Nb2Fe3Ge [P63/mmc] by r2SCAN with spin–orbit coupling -> μ$_{orb}$ of Nb (spins ∥ c) 0.004 μ_B, μ$_{orb}$ of Fe (spins ∥ c) 0.050 μ_B, iron orbital moment m$_{orb}$ for S ∥ a 0.055 μ_B
Co2 Fe1 Ta1 [P4/mmm, no. 123] by r2SCAN with spin–orbit coupling -> μ$_{orb}$ of Ta (spins ∥ c) -0.019 μ_B, tantalum orbital moment m$_{orb}$ for S ∥ a -0.014 μ_B, iron orbital moment m$_{orb}$ for S ∥ a 0.046 μ_B
Ba2 Mn2 O1 Sb2 [P6$_{3}$/mmc, no. 194] by r2SCAN with spin–orbit coupling -> μ$_{orb}$ of Mn (spins ∥ c) 0.022 μ_B, manganese orbital moment m$_{orb}$ for S ∥ a 0.013 μ_B
FeAsO4 [Pmn21] by r2SCAN with spin–orbit coupling -> μ$_{orb}$ of Fe (spins ∥ c) 0.016 μ_B, Fe orbital moment for magnetization along the b axis 0.015 μ_B